Calculations on the gas-phase dissociative ionization e⁻ + ZrCl3(NiPr2) → ZrCl3 + NiPr2⁺ (rearranged) + 2 e⁻ with PBE0-D3(BJ)//ωB97X-D3(BJ) (remark: not checked against measurements) yield a thermochemical threshold E_th(0 K) of 8.52 eV.

With PBE0-D3(BJ)//ωB97X-D3(BJ), we obtain for the gas-phase ion-pair formation e⁻ + Mn(OH)(Me-amd) → Mn(OH)⁺ + Me-amd⁻ + e⁻ (Me-amd: N,N'-dimethylacetamidinato) (remark: not checked against measurements) a thermochemical threshold E_th(0 K) of 9.61 eV.

With B2GP-PLYP-D3(BJ)//ωB97X-D3(BJ), we obtain for the gas-phase dissociative ionization e⁻ + Ru(vtms)(CO)3 → Ru(CO)3⁺ + SiMe3(vinyl) + 2 e⁻ (vtms: vinyltrimethylsilane) (remark: not checked against measurements) a thermochemical threshold E_th(0 K) of 9.64 eV.

With PBE0-D3(BJ)//ωB97X-D3(BJ), we obtain for the gas-phase dissociative ionization e⁻ + CoCp(CO)(OH2) → CoCp(OH2) + CO⁺ + 2 e⁻ (remark: not checked against measurements; a ground state's spin is unsure) a thermochemical threshold E_th(0 K) of 15.54 eV.

Calculations on the gas-phase dissociative electron attachment e⁻ + MnH(CO)4 → MnH(CO)3⁻ + CO with CCSD(T)//ωB97X-D3(BJ) (remark: not checked against measurements; some of this molecule's thresholds have a large triples correction) yield a thermochemical threshold E_th(0 K) of 0.16 eV.

Calculations on the gas-phase dissociative electron attachment e⁻ + Si(iBu)F3 → Si(iBu)F2 + F⁻ with CCSD(T)//ωB97X-D3(BJ) (remark: not checked against measurements) yield a thermochemical threshold E_th(0 K) of 3.78 eV.

With CCSD(T)//ωB97X-D3(BJ), we obtain for the gas-phase dissociative ionization e⁻ + RuCpEt → RuCp + C2H5⁺ + 2 e⁻ (remark: not checked against measurements; some of this molecule's thresholds have a large triples correction) a thermochemical threshold E_th(0 K) of 11.39 eV.

Calculations on the gas-phase dissociative ionization e⁻ + MnCp(CO)2(OH2) → MnCp(CO)(OH2)⁺ + CO + 2 e⁻ with r²SCAN-D4//ωB97X-D3(BJ) (remark: not checked against measurements) yield a thermochemical threshold E_th(0 K) of 8.06 eV.

With PBE0-D3(BJ)//ωB97X-D3(BJ), we obtain for the gas-phase dissociative electron attachment e⁻ + AsH(NEt2)2 → AsH(NEt2) + NEt2⁻ (remark: not checked against measurements) a thermochemical threshold E_th(0 K) of 1.51 eV.

With PBE0-D3(BJ)//ωB97X-D3(BJ), we obtain for the gas-phase dissociative electron attachment e⁻ + Te(NH2)(OtBu) → Te(OtBu)⁻ + NH2 (remark: not checked against measurements) a thermochemical threshold E_th(0 K) of 0.58 eV.

Calculations on the gas-phase dissociative ionization e⁻ + Zr(NMe2) → Zr + NMe2⁺ (rearranged) + 2 e⁻ with CCSD(T)//ωB97X-D3(BJ) (remark: not checked against measurements; a ground state's spin is unsure; an atom's spin-orbit lowering may be too small) yield a thermochemical threshold E_th(0 K) of 9.36 eV.

With B2GP-PLYP-D3(BJ)//ωB97X-D3(BJ), we obtain for the gas-phase dissociative electron attachment e⁻ + Ti(NHMe)(NMe2)3 → Ti(NHMe)(NMe2)2⁻ + NMe2 (remark: not checked against measurements; a ground state's spin is unsure) a thermochemical threshold E_th(0 K) of 3.69 eV.